Calculated properties

At the DFT (r2SCAN) level, Be₄ZnSe₅ (space group I4̄) shows a ρ_calc of 4.53 g cm⁻³, a formation energy ΔEcp relative to the most competing phases of 10 meV atom⁻¹ and a cohesive energy (E_coh) of 3.84 eV per atom.
At the GW (G0W0 from r²SCAN) level, Pb₈BaRb₆O₁₂ (space group R3) (start: r²SCAN) shows a calculated band gap of 3.3 eV.
At the r²SCAN+rVV10 level, the (100) surface plane of terbium chromate(V) (TbCrO₄) (space group I4₁/amd) shows a surface energy per unit area of 0.8 J m-2.
According to DFT (r2SCAN), bixbyite diindium trioxide (space group Ia3̄) has a static dielectric constant ε0 in the Fröhlich polaron model of 10.5.
At the DD-r²SCANH with spin-orbit coupling level, Sb4TeS5 (space group Pmn21) shows a DD-r2SCANH minimum direct gap minus fundamental gap of 0.10 eV.
According to DD-RSH-CAM with spin-orbit coupling, tantalum oxide tribromide (TaOBr₃) (space group C2/m) has a calculated band gap of 4.4 eV.
According to linear response in r²SCAN, ScMo₂C₂H (space group P3̄m1) (spin-orbit: if heavy) has a λe-ph of 0.74.
According to DFT (r2SCAN), SnCuMg (space group Pnma) has an a* minus b* in the CIE L*a*b* colour space of 11.
According to perturbation theory (r²SCAN), AgGaAl2Sb2Te2 (space group P-4m2) (temperature: 900, bands: hse06, carriers: electrons, doping: 19) has a clamped-ion permittivity ε∞ used for AMSET transport calculations of 9.7.
At the r²SCAN+rVV10 level, ordered Mg₀.₇₅Zn₀.₂₅GeAs₂ (space group P4̄) shows a bulk elastic modulus of 64 GPa.
At the r²SCAN+rVV10 level, ordered In₁.₅Al₀.₅Ge₀.₅Si₀.₅As₂ (space group Pmn2₁) shows an E_f of -0.3 eV per atom.
According to anisotropic Eliashberg theory in r²SCAN, Zr₅YN₆ (space group C2/m) has an anisotropic Eliashberg Tc (r2SCAN) of 9.6 K.